{"formula": "CaLiBi", "sg": "P4/nmm", "xc": "HSE06", "computed minimum direct energy gap [eV]": 1.393}
{"formula": "Cd4Be3S6Se", "sg": "R3m", "xc": "HSE06", "computed minimum direct energy gap [eV]": 1.840}
{"formula": "BaVCl6", "sg": "R-3", "case": "spins 120° spiral", "xc": "PBEsol", "net magnetic moment μ [μB per atom]": 0.00}
{"formula": "Sn4PbTe5", "sg": "I4/mmm", "xc": "r2SCAN", "formation energy from the elements [eV atom⁻¹]": -0.31}
{"formula": "Ta₄Nb₃", "sg": "P6/mmm", "xc": "HSE06", "lowest zone-center optical phonon frequency (negative if imaginary) [cm⁻¹]": 82.20}
{"formula": "C₂₀F₁₈N₄", "sg": "P1̄", "xc": "LDA", "computed band-gap energy [eV]": 1.68}
{"formula": "Sc2IrCo", "sg": "I41/amd", "xc": "PBEsol+DMFT", "largest persistent d-electron local moment in the paramagnet [μ_B]": 0.269, "largest instantaneous d-shell moment m_inst [μ_B]": 1.431, "quasiparticle mass enhancement": 1.422}
{"formula": "Sr4Zr3O10", "sg": "I4/mmm", "xc": "PBEsol", "computed band-gap energy [eV]": 3.19}
{"formula": "PbNiC₂O₆", "sg": "R3̄m", "xc": "SevenNet-l3i5 (machine-learned potential)", "cell volume per atom [Å³ per atom]": 11.9}
{"formula": "ScBi₂AlGaN₅", "sg": "Cm", "case": "lattice fixed to that of ScIn₂AlGaN₅", "xc": "r2SCAN", "near-Fermi-level density of states (DOS, window half-width ≈ 0.2 eV) [states/eV per atom]": 0.078}
{"formula": "RuSn₄", "sg": "P3₁21", "xc": "rev-vdW-DF2", "near-Fermi-level density of states (DOS, window half-width ≈ 0.4 eV) [states/eV per atom]": 0.478}
{"formula": "Mn₃Co₄Pt", "sg": "P4̄m2", "case": "strained +3% in shear between [100] and [001]", "xc": "SevenNet-0 (machine-learned potential)", "E_strain [meV/atom]": 2.144, "shear stress τ [GPa]": 1.978}